| compound | symmetry | system | method | remark | result |
|---|---|---|---|---|---|
| alpha-cristobalite SiO2 (101) surface carrying 4.9 × 10¹⁴ single silanols/cm² | - | gain peak (mostly the C-O stretch of CO bonded to Mo; the 2nd highest in wavenumber of 4 such) in the infrared difference spectrum (after less before, reacting groups only, field normal to the surface, 20 cm-1 line width) of the step Mo(CO)6 → Mo(CO)5* + CO, slab model with a cell area of 1.6 nm² | r2SCAN+rVV10 | such values missed their lab check in r2SCAN+rVV10; the product may have lower forms | harmonic wavenumber 2017 cm-1 |
| diamond cubic Si | Fd-3m | Al on Si's site next to interstitial C, charge -1, Cs symmetry, local vibrational mode: the highest of 3 | HSE06 at r2SCAN's lattice | - | harmonic wavenumber (64-site cell, one k-point) 1117 cm-1 |